Calculated properties

Cu substitution for Si at the Si-terminated CoSi2(111) ∥ N-terminated wurtzite AlN(000-1) CSL interface (one solute atom per 1.10 nm², with AlN strained 0.7% and 0.7% to fit a 9:13 surface-cell match at 13.9° rotation) was studied in r2SCAN (remark: this method missed its lab check; an idealized interface, with no sites tried inside the AlN; the conductor would break within itself first; includes a transfer of charge that parted faces wouldn't have), where its Rice-Wang change in work of separation per solute atom, solute on the AlN fracture surface (negative if embrittling) equals 0.83 eV and its areal change in work of separation caused by the solute (negative if embrittling), solute on the AlN fracture surface equals 0.12 J m⁻².

Within RPBE, cobalt substituted for silicon at the (114)[1-10] symmetrical tilt grain boundary in C11b-structured MoSi2 (0.81 nm² per solute atom) (remark: not checked against measurements; the fracture surfaces are metastable) is found to have a Rice-Wang change in work of separation per solute atom, solute left in its as-cleaved position (negative if embrittling) of 1.85 eV.

the bcc Mo Σ13 (510)[001] symmetric tilt grain boundary containing Sc (0.76 nm² per solute atom) was studied in PBEsol (remark: only its sign in r2SCAN was checked against measurements), where its solute-induced change in the work of separation per solute atom in the Rice-Wang model, lowest-energy site on either fracture surface (negative = embrittling) equals -0.77 eV.

Within PBEsol, Pd segregated to the coincidence interface between Cu(111) and N-terminated wurtzite AlN(000-1) (one solute atom per 0.72 nm², with AlN strained -2.2% and -2.2% to fit a 13:9 surface-cell match at 13.9° rotation) (remark: the same calculation in r2SCAN missed its lab check; an idealized interface, with no sites tried inside the AlN; the cell's two interfaces act on each other across the thin layer; the fracture surfaces are metastable; the conductor would break within itself first; includes a transfer of charge that parted faces wouldn't have) is found to have a Rice-Wang change in work of separation per solute atom, solute on the AlN fracture surface (negative if embrittling) of 0.22 eV.

Cu replacing Si at the Σ3 (112)[1-10] symmetrical tilt grain boundary in C1 CoSi2 (1.04 nm² per solute atom) was studied in r2SCAN (remark: not checked against measurements; the fracture surfaces are metastable), where its solute-induced change in the work of separation per solute atom in the Rice-Wang model, lowest-energy site on either fracture surface (negative = embrittling) equals -0.16 eV, its ΔW_sep (solute at its lowest-energy fracture-surface site) equals -0.02 J m⁻² and its ΔE_seg,surf vs substitutional site in bulk CoSi2, most stable site on either fracture surface, negative if bound equals -1.36 eV.

Cu substituting for Mo at the coincidence interface of tetragonal MoSi2(110) with two sheets of graphene (one solute atom per 0.71 nm², matched at 4:13 surface cells, rotated by 13.9°, graphene strained by 2.1% and 1.8%) was studied in RPBE+D4 (remark: the same calculation in r2SCAN missed its lab check; an idealized interface, with no sites tried inside the graphene), where its Rice-Wang change in work of separation per solute atom, solute on the MoSi2 fracture surface (negative if embrittling) equals -0.29 eV.

interfacial C in the Mo(110)/two-layer graphene coincidence supercell (1 solute per 1.12 nm², 16:22 surface-cell coincidence, twist 6.2°, graphene strain -0.1% and -2.6%) was studied in rev-vdW-DF2 (remark: the same calculation in r2SCAN missed its lab check; an idealized interface, with no sites tried inside the graphene), where its Rice-Wang cohesion enhancement per segregant atom on the graphene fracture face (negative values indicate embrittlement) equals 6.37 eV.

Within RPBE, substitutional Mg on the Al site at the Σ3 (111)[1-10] symmetric tilt grain boundary of CsCl-type RhAl (0.61 nm² per solute atom) (remark: not checked against measurements; the fracture surfaces are metastable) is found to have a solute-induced change in the work of separation per solute atom in the Rice-Wang model, lowest-energy site on either fracture surface (negative = embrittling) of -0.48 eV.

Mo in place of Si at the coincidence-lattice heterointerface of C54 TiSi2(001) and Si-terminated 3C-SiC(111) (a single solute atom per 0.59 nm², 3:7 in-plane cell ratio, misoriented by 10.7°, SiC strained 1.6%/1%, shortest axis taken as a and longest as c) was studied in PBEsol (remark: the same calculation in r2SCAN missed its lab check; an idealized interface, with no sites tried inside the SiC), where its Rice-Wang change in work of separation per solute atom, solute on the TiSi2 fracture surface (negative if embrittling) equals 0.66 eV.

Within RPBE, H at the coincidence interface of Cu(111) with N-terminated WC-type TaN(0001) (one solute atom per 0.66 nm², matched at 4:3 surface cells, rotated by 30°, TaN strained by -0.6% and -0.6%) (remark: the same calculation in r2SCAN missed its lab check; an idealized interface, with no sites tried inside the TaN; the fracture surfaces are metastable) is found to have a Rice-Wang strengthening energy per solute atom (positive = strengthening, negative = embrittling), solute remaining on the Cu surface of -0.06 eV.

Within PBEsol, Mo substituting for Ru at the coincidence interface of RuAl(110) with Si-terminated 3C-SiC(111) (one solute atom per 1.64 nm², with SiC strained 0.8% and -1.3% to fit a 13:20 surface-cell match at 16.1° rotation) (remark: the same calculation in r2SCAN missed its lab check; an idealized interface, with no sites tried inside the SiC; includes a transfer of charge that parted faces wouldn't have) is found to have a Rice-Wang change in work of separation per solute atom, solute on the SiC fracture surface (negative if embrittling) of 1.35 eV.

Within PBEsol, Ti at the Σ5 (001) twist grain boundary in fcc Al (one solute atom per 0.80 nm²) (remark: only its sign in r2SCAN was checked against measurements; may depend on the cell's size) is found to have a solute-induced change in the work of separation per solute atom in the Rice-Wang model, lowest-energy site on either fracture surface (negative = embrittling) of 0.25 eV.

Within PBEsol, As on the Si site at the tetragonal MoSi2(110)/TiN(001) coincidence interface (one solute atom per 1.06 nm², with TiN strained 2.7% and -3.8% to fit a 6:12 surface-cell match at 1.7° rotation) (remark: the same calculation in r2SCAN missed its lab check; an idealized interface, with no sites tried inside the TiN) is found to have a Rice-Wang change in work of separation per solute atom, solute on the TiN fracture surface (negative if embrittling) of 1.58 eV.

Within PBEsol, B on a Si site at the Si-terminated NiSi2(111)/N-terminated TiN(111) coincidence interface (one solute atom per 0.88 nm², with TiN strained -2.8% and -2.8% to fit a 7:12 surface-cell match at 10.9° rotation) (remark: the same calculation in r2SCAN missed its lab check; an idealized interface, with no sites tried inside the TiN; the conductor would break within itself first; the fracture surfaces are metastable) is found to have a Rice-Wang change in work of separation per solute atom, solute on the NiSi2 fracture surface (negative if embrittling) of -0.31 eV.

copper substituted for silicon at the (103)[010] symmetrical tilt grain boundary in C11b-structured WSi2 (1.00 nm² per solute atom) was studied in PBEsol (remark: not checked against measurements), where its Rice-Wang change in work of separation per solute atom, solute left in its as-cleaved position (negative if embrittling) equals 0.94 eV.

Si at the Rh(111)/TiN(001) coincidence interface (one solute atom per 1.00 nm², with TiN strained 2.4% and -0.8% to fit a 16:11 surface-cell match at 4.3° rotation) was studied in RPBE (remark: the same calculation in r2SCAN missed its lab check; an idealized interface, with no sites tried inside the TiN), where its Rice-Wang change in work of separation per solute atom, solute on the TiN fracture surface (negative if embrittling) equals 2.43 eV.